Formula & Case & Functional & Remark & Result \\
\hline
clean copper (111) surface & reaction [C6H5O]* + HfCl4 → Cl* + [C6H5O]HfCl3 at a full inhibitor layer of phenol (bound by phenol → C6H5O* + ½ H2; 4.7 per nm²), A = 1.48 nm² per cell & optB88-vdW//r2SCAN+rVV10 & not checked against measurements; a lower path may exist; from a constrained structure, not a true saddle; the top may be a constrained point on the way into the layer & transition-state energy relative to the separated reactants 0.48 eV \\
clean ruthenium (0001) surface & reaction [C8H17S]* + HfCp(NMe2)3 → NMe2* + [C8H17S]Hf(C5H5)(NMe2)2 (HfCp(NMe2)3 = (cyclopentadienyl)tris(dimethylamido)hafnium) at a full inhibitor layer of 1-octanethiol (bound by OctSH → C8H17S* + ½ H2; 5.7 per nm²), less one molecule per cell,, A = 1.57 nm² per cell & rev-vdW-DF2//r2SCAN+rVV10 & not checked against measurements; from a constrained structure, not a true saddle; the reference layer relaxed to a lower form & transition-state energy relative to the separated reactants 5.47 eV; activation energy from the adsorbed state 6.01 eV \\
bare W(110) & reaction [C2H3O2]* + WF6 → F* + [C2H3O2]WF5* at a full inhibitor layer of acetic acid (bound by AcOH → C2H3O2* + ½ H2; 7.4 per nm²), less one molecule per cell,, 1.48 nm² cell & rev-vdW-DF2//r2SCAN+rVV10 & not checked against measurements; a higher saddle may lie on the way; an unconfirmed saddle & transition-state energy relative to the separated reactants 2.06 eV \\
clean molybdenum (110) surface & reaction C8H20NSi* + H2 → SiMe2(nBu)(NMe2) + H* at a full inhibitor layer of butyl(dimethylamino)dimethylsilane (bound by SiMe2(nBu)(NMe2) → SiC8H20N* + ½ H2; 2.0 per nm²), A = 1.54 nm² per cell & optB88-vdW//r2SCAN+rVV10 & r2SCAN+rVV10 missed its lab check on layers' densities and losses; a barrierless path may exist; a higher saddle may lie on the way & transition-state energy relative to the separated reactants 0.14 eV; largest barrier from a minimum on the path itself 1.35 eV \\